DFT results

Compound  Symmetry  System  Functional  Computed E_gap [eV]
AuAgBr5  C2/m  +0.8% biaxial strain in the (100) plane  HSE06+D3(BJ)  0.00
C₇H₅P  No. 7  -  HSE06+D3  3.80